Computed values

Within DFT (r2SCAN), Al on Hf's site next to interstitial H in HfO2 (Pca21) (charge -2, C1 symmetry, local vibrational mode: the 2nd highest of 3) is found to have a harmonic wavenumber ν̃ of 1197 cm-1, a harmonic frequency calculated in the 96-atom host supercell with one k-point of 1203 cm-1 and a harmonic vibrational frequency of the deuterated defect (H → D) of 884 cm-1.